{"formula": "trigonal yttrium oxysulfide", "xc": "r2SCAN0", "V/N [Å^3/atom]": 16}
{"formula": "YMoB₃", "sg": "P2₁/m, No. 11", "xc": "r²SCAN", "theoretical density [g cm⁻³]": 6.27, "energy relative to competing phases [meV atom⁻¹]": -39, "atomisation energy per atom [eV/atom]": 6.31, "N(EF) [per eV per atom]": 0.20}
{"formula": "NbNi₄P₂", "sg": "P4₂/mnm, No. 136", "xc": "r²SCAN", "calculated Eg [eV]": 0.0}
{"formula": "Ba₃In₂N₄", "sg": "Pnna, No. 52", "xc": "Boltzmann equation in r2SCAN", "wave-like tunneling fraction of the lattice thermal conductivity at room temperature from the Boltzmann transport equation with r2SCAN [%]": 37.34, "highest-to-lowest directional ratio of lattice thermal conductivity κl at room temperature obtained by solving the BTE with r2SCAN force constants": 1.58, "minimum over directions of the r2SCAN lattice thermal conductivity (LTC) at room temperature [W/m·K]": 0.91, "mean fractional phonon linewidth at room temperature from r²SCAN Boltzmann transport calculations [%]": 4.32, "directionally averaged lattice thermal conductivity κL at room temperature from the r2SCAN phonon BTE [W/m·K]": 1.12}
{"formula": "CaZn₂F₆", "sg": "P-31m, No. 162", "xc": "r²SCAN", "bulk modulus B0 [GPa]": 84}
{"formula": "chalcopyrite CdSnP2", "sg": "I-42d", "measured": "electronic permittivity 10 (chalcopyrite, 300 K, unpolarized, infrared)", "xc": "HSEsol", "electronic contribution to the dielectric constant": 9.82, "lowest optical phonon frequency at Γ [cm-1]": 62, "highest Γ-point phonon frequency including LO–TO splitting [cm-1]": 371}
{"formula": "NaInCl₄ (sodium tetrachloroindate)", "sg": "C2/m, No. 12", "xc": "full matrix elements in PBEsol, on HSE06's bands", "electron mobility calculated with full electron–phonon matrix elements [cm2/V·s]": 27}
{"formula": "La₂SeS₂", "sg": "P-3m1, No. 164", "xc": "r²SCAN", "aa component of the lattice thermal conductivity tensor at room temperature (BTE with r2SCAN force constants) [W/m·K]": 2.63, "lattice thermal conductivity along the b axis at room temperature (BTE, r2SCAN) [W/m·K]": 2.63, "c-axis lattice thermal conductivity at room temperature from the Boltzmann transport equation with r2SCAN [W/m·K]": 2.86, "Λ50 at room temperature (phonon BTE, r2SCAN) [nm]": 19.0, "κL (avg., isotopically pure, 300 K, r2SCAN-BTE) [W/m·K]": 2.72, "4-phonon to total scattering rate ratio for heat-carrying modes (phonon BTE, r2SCAN, 300 K) [%]": 9.7}
{"formula": "Ga₄As₃N", "sg": "P-43m, No. 215", "xc": "r²SCAN", "V/N [Å^3/atom]": 19}
{"formula": "BaInSn", "sg": "P3m1, No. 156", "case": "spin-orbit: if heavy", "xc": "the Boltzmann equation for a metal (r2SCAN, scaled by Ziman's formula, with PBEsol's spin-orbit correction)", "resistivity due to phonon scattering at 77 K, calculated with Ziman's formula [μΩ-cm]": 22.71}
{"formula": "Cu5FeO8", "sg": "F-43m", "xc": "r2SCAN+U", "theoretical density [g cm⁻³]": 5.90, "energy relative to competing phases [meV atom⁻¹]": 84}
{"formula": "Ru5Rh4", "sg": "I4/mmm", "xc": "r2SCAN+rVV10, for the best-conducting or the mean polarisation", "energy ħω_pl of the lowest plasma resonance (highest-conductivity or mean polarisation) [eV]": 9.85}
{"formula": "ordered Mg₀.₇₅Zn₀.₂₅O", "sg": "Pm-3m, No. 221", "case": "gap: HSE06, wavelength: 1550, height: 310", "xc": "MPB, on r2SCAN with the gap of HSE06", "minimum center-to-center spacing of two waveguides at a wavelength of 1550 nm [nm]": 3420}
{"formula": "CrB-type scandium monosilicide", "case": "(101)-oriented surface", "xc": "r²SCAN", "vacuum work function [eV]": 4.1}
{"formula": "Sc2W3O12", "sg": "Pbcn", "xc": "HSE06", "calculated lowest direct bandgap [eV]": 5.87}
{"formula": "Mn₃Fe₅", "sg": "Cmmm, No. 65", "xc": "r²SCAN", "formation energy [eV/atom]": 0.1}
{"formula": "Al₂Te₂Se", "sg": "Imm2, No. 44", "xc": "r2SCAN+rVV10 for the defects, against the other code's G0W0 band edges", "p-type pinning level above the G0W0 valence band edge [eV]": 0.85}
{"formula": "AcIn₅", "sg": "P6/mmm, No. 191", "xc": "r²SCAN", "formation energy [eV/atom]": -0.4}
{"formula": "GaGeO₃", "sg": "Cc, No. 9", "xc": "r²SCAN", "modulus of elasticity in shear [GPa]": 43, "tensile modulus [GPa]": 108}
{"formula": "Bi2Te2O7", "sg": "C2/m", "xc": "HSE06", "V/N [Å^3/atom]": 18}
{"formula": "Sn₅S₄Cl₂", "sg": "Pma2, No. 28", "xc": "r2SCAN+rVV10", "magnetic moment per atom [μ_B/atom]": 0.0}
{"formula": "orthorhombic calcium hafnate", "xc": "r2SCAN with the gap of HSE06, with independent particles", "maximum principal index of refraction at λ = 532 nm": 2.00}
{"formula": "Ca₂TiO₄", "sg": "P4₁22, No. 91", "xc": "r²SCAN", "lattice contribution to the thermal conductivity at room temperature, maximized over direction (Boltzmann equation, r2SCAN functional) [W/m·K]": 5.59}
{"formula": "Sc₅In", "sg": "Cmcm, No. 63", "xc": "PBEsol", "V/N [Å^3/atom]": 23}